Computed values

1. Sc2Os5B4 [Pbam]: r2SCAN single-crystal elastic constant C11 493 GPa, single-crystal elastic constant C12 188 GPa, single-crystal elastic constant C13 204 GPa, single-crystal elastic constant C22 499 GPa, single-crystal elastic constant C23 165 GPa, single-crystal elastic constant C33 547 GPa
2. (NH<sub>4</sub>)<sub>2</sub>HPO<sub>4</sub> [#14]: r2SCAN+rVV10 single-crystal elastic constant C44 15.2 GPa, single-crystal elastic constant C55 8.8 GPa, single-crystal elastic constant C66 13.3 GPa, single-crystal elastic constant C15 0.2 GPa, single-crystal elastic constant C25 -1.8 GPa, single-crystal elastic constant C35 -3.6 GPa